Computed values

Compound & Symmetry & System & Theory & Remark & Result \\
\hline
amorphous SiOCN with 11% H (modelled as Si40O40N18C10H14) & - & reaction Si-O + HCl → Si-Cl + H-O of one molecule with one Si-O bond, at one 1.66 Å bond picked as typical, with the attacked Si bonded to 2 O, 1 N and 1 C, and the leaving O to 2 Si at an angle of 120° to the bond & PBE0-D3(BJ) on r²SCAN+rVV10 geometries & the glass is a bond-switching model & computed E$_g$ (Γ point, unreacted cell without the molecule) 6.04 eV; computed supercell band gap at Γ with the unreacted molecule nearby 6.02 eV; computed E$_g$ (supercell, Γ, product state) 6.16 eV \\
ordered Hf$_{0.5}$Zr$_{0.5}$O$_2$ & No. 7 & defect pair of a C-for-O substitution and an Y-for-Zr substitution (CO–YZr), polar orthorhombic phase, Hf and Zr in alternate (001) planes, charge +2, spin 1/2, on the O site with 2 Hf and 2 Zr at a mean 2.19 Å, about C1 symmetry, nucleus: Zr with 6 O at 2.06 to 2.19 Å and 1 C at 2.34 Å, 2.34 Å from the atom with the most spin & PBEsol on HSE06 geometries & - & ⁹¹Zr quadrupole coupling constant C$_Q$ 25.4 MHz; spin density integrated over the atom's Voronoi cell 0.078 electrons \\
V_As–Cl complex near the interface of Al$_2$O$_3$ with As-terminated In$_{0.5}$Ga$_{0.5}$As(001) & - & 1.1 Å into the In0.5Ga0.5As from interface 1, the upper As-terminated (001) face of In0.5Ga0.5As against Al2O3 & HISS & one site in one model; not checked against measurements & E$_b$(Cl) at constant q = +2 (vs. free Cl atom, E$_b$ > 0 means bound) 4.35 eV; E$_b$(Cl) at constant q = +1 (vs. free Cl atom, E$_b$ > 0 means bound) 3.48 eV; chlorine binding energy referenced to the free atom (Fermi energy at the In$_{0.5}$Ga$_{0.5}$As valence-band maximum, positive if favourable) 3.68 eV; binding energy relative to an isolated Cl atom with the Fermi level at midgap of In$_{0.5}$Ga$_{0.5}$As (positive = bound) 4.03 eV; Cl binding energy relative to the gas-phase atom (positive when bound, electron chemical potential at the In$_{0.5}$Ga$_{0.5}$As CBM) 3.61 eV \\
non-crystalline Ga-Zn oxide of metal composition Ga:Zn = 2:1 & - & Ga atom (neighbours O at 1.83, 1.85 and 1.95 Å; H at 1.52 Å; nearest metal Ga at 2.72 Å; 1.52 Å from the defect) at an O vacancy holding two H (charge 0; as two H on metals; the missing O was bonded to 3 Ga; nearest metals Ga at 1.8 Å, Ga at 2.1 Å, Ga at 2.2 Å, Zn at 3.4 Å and Ga at 3.5 Å) & r2SCAN & such values missed their lab check; a learned potential made the glass & ⁷¹Ga quadrupolar coupling constant C_Q -34.5 MHz; EFG tensor asymmetry 0.84 \\
gas-phase dissociation Zr(OMe)4(NCMe) → Zr(OMe)3(NCMe) + OCH3 & - & NCMe: acetonitrile & ωB97M-V//ωB97X-D3(BJ) & not checked against measurements & bond dissociation energy at 0 K 4.16 eV \\
α-cristobalite SiO2(101) with 4.9 single silanols per nm² & - & surface O atom (bonded to Si, and to Co of the adsorbate; 0.3 Å below the adsorbate-free surface's top heavy atom) beside the adsorbed product of the step O-Co(C5H5)* + H2O2 → O-Co(OOH)* + CpH (earlier: CoCp2 binds at O-H and loses Cp as CpH), coverage 0.61 per nm² & r²SCAN ΔSCF on r²SCAN+rVV10 geometries & its lab check passed, but had no case like this; the product may have lower forms & O 1s core-level binding energy (CLBE, from the surface's pre-adsorption vacuum level, aligned to one measured peak) 536.18 eV; O 1s chemical shift referenced to the substrate's own O 1s line -1.79 eV; O 1s initial-state shift vs. the substrate line -1.17 eV; O 1s XPS shift due to final-state effects, measured from the substrate's own peak -0.62 eV \\
PH$_3$ on unpassivated TiC(100) & - & coverage 0.82 per nm², intact & r²SCAN+rVV10 & at best metastable, as a reacted form is lower in r2SCAN+rVV10 & E$_{def}$,surf 0.04 eV; E(adsorbate in adsorbed geometry) − E(relaxed free adsorbate) 0.03 eV; adsorbate-slab interaction energy, excluding deformation energies -0.77 eV; nonlocal dispersion contribution to the adsorption energy -0.19 eV; change in zero-point energy upon adsorption 0.07 eV; top harmonic vibrational wavenumber of the adsorbate 2421 cm^-1 \\
α-Al$_2$O$_3$ & - & defect pair of a Hf-for-Al substitution and an O interstitial ($\mathrm{Hf_{Al}}$–$\mathrm{O_{i}}$), charge +1 & r2SCAN & - & q$_{Bader}$(Al) for one atom 2.5 Å from the defect center 2.51 e; q$_{Bader}$(O) for one atom 2.7 Å from the defect center -1.67 e; q$_{Bader}$(O) for one atom 2.8 Å from the defect center -1.58 e; q$_{Bader}$(Al) for one atom 2.8 Å from the defect center 2.51 e; q$_{Bader}$(O) for one atom 3.0 Å from the defect center -1.56 e; q$_{Bader}$(O) for one atom 3.1 Å from the defect center -1.60 e \\
hydroxylated wurtzite ZnO(10$\bar{1}$0) bearing terminal OH, bridging OH and H$_2$O at 3.0, 3.0 and 3.0 per nm² respectively & - & surface Zn atom (bonded to 4 O, and to 2 O of the adsorbate; 1.2 Å below the adsorbate-free surface's top heavy atom) beside reacted acetylacetone (enol) (split into C5H7O2 (on Zn) and H (on O)), coverage 0.75 per nm² & r²SCAN ΔSCF on r²SCAN+rVV10 geometries & other products may be lower & Zn 2p3/2 chemical shift referenced to the substrate's own Zn 2p3/2 line 0.10 eV; Zn 2p3/2 initial-state shift vs. the substrate line -0.45 eV; Zn 2p3/2 XPS shift due to final-state effects, measured from the substrate's own peak 0.55 eV \\
EtSH adsorbed on fluorinated bixbyite Y2O3(111), with 9.3 F per nm² & - & coverage 0.52 per nm², intact & ωB97M-V//r²SCAN+rVV10 & not checked against measurements; one of several forms of this termination & adsorption energy (negative if bound) -0.72 eV \\
initially bare rutile SnO2(110), after replacing 0.8 O per nm² by S & - & 1.29 nm² cell & RPBE//r²SCAN+rVV10 & sensitive to the slab's thickness & change in vacuum level on surface modification, aligned to the potential in the slab interior 0.03 eV \\
clean Ge(001)-2×1, strained by −3.0% in its plane & - & neutral Sn atom on Ge's site, 1.20 nm² cell & RPBE//r²SCAN+rVV10 & r2SCAN+rVV10 missed its lab check; includes a rearrangement of the surface & ΔE$_{seg}$ (L9 → L3, sub-dimer-row site), <0 favourable -0.23 eV; E$_{seg}$, 9th → 4th layer, under a dimer row (negative if favorable) -0.06 eV \\
amorphous W45Si30N25 & - & melt-quenched, atoms at rest & PBEsol + Kubo-Greenwood & the same calculation in r2SCAN missed its lab check on glasses; its elements have begun to separate, so it may depend on the cell's size; quenched so fast that a real film may be bonded otherwise; a learned potential made the glass & residual resistivity 251 μΩ·cm \\
MgZnO2 (Pmc21) with Ce on 6.25% of the Zn sites (1.3×10²¹ cm⁻³) & - & ordered alloy, periodic array of neutral dopants, at the undoped r2SCAN lattice, no spin-orbit coupling & TASK on r²SCAN geometries & not checked against measurements; one dopant per cell can't show mixed charge states & number of conduction-band electrons per donor 1 \\
rhombohedral LaAlO$_3$ & - & vanadium-for-Al substitution & HSE06 & less sure for a partly filled d or f shell; r2SCAN misplaces the host's 4f levels; the host's gap may be too narrow; this method missed its lab check & double donor level (+1/+2) above E$_v$ 1.62 eV; double donor level (+1/+2) below E$_c$ 3.85 eV; donor level (0/+1) above E$_v$ 2.73 eV; donor level (0/+1) below E$_c$ 2.75 eV; acceptor level (-1/0) above E$_v$ 4.29 eV; acceptor level (-1/0) below E$_c$ 1.19 eV \\
monoclinic HfO2 & P21/c & S on O's site next to Ta on Hf's site, charge 0, spin 1/2, on the O site with 3 Hf at a mean 2.08 Å, about C1 symmetry, nucleus: Hf with 7 O at 2.04 to 2.23 Å, 3.49 Å from the atom with the most spin & DD-PBE0 on HSE06 geometries & - & spin density integrated over the atom's Voronoi cell 0.006 electrons \\